Simulation summary

Within r2SCAN, rhombohedral FeCo₃Si₄ (R3) is found to have a DOS within ~0.4 eV of E_F of 0.417 states/eV per atom, an electron spin polarization in an energy window around E_F of -41.62 % and a largest local spin magnetic moment μ_spin of 0.832 μ_B.

Within PBEsol, InAg8Te6 (P1) (close pair) is found to have a DOS within ~0.4 eV of E_F of 0.274 states/eV per atom.

Within HSE06, rhombohedral PtAgBi₂O₆ (R3) (remark: doubtful: the average over energy may be far from the value at the Fermi level itself, and can even change the other way) is found to have a DOS within ~0.4 eV of E_F of 0.232 states/eV per atom.

hexagonal Y₂RuIn₃ (P6₃/mmc) was studied in HSE06, where its DOS within ~0.4 eV of E_F equals 0.415 states/eV per atom.

Within PBEsol, Cu4Al (C2/m) is found to have a DOS within ~0.4 eV of E_F of 0.313 states/eV per atom.

Within r2SCAN+SOC, Ti incorporated on the Zr sublattice (Ti_{Zr}) in cubic Zr₄Ru₇Si₆ (Im3̄m) (1 in every 8 substituted) is found to have a DOS within ~0.4 eV of E_F of 0.599 states/eV per atom.

Within HSE06, tetragonal Ti₃InAl₂ (P4/mmm) is found to have a DOS within ~0.4 eV of E_F of 0.529 states/eV per atom.

Within v2-sregTM, monoclinic Nb₅AlSn₂ (C2/c) (remark: doubtful: the cells may differ in a second way, such as a distortion that only some of them made, so their differences needn't come from the stated change) is found to have a DOS within ~0.4 eV of E_F of 0.625 states/eV per atom.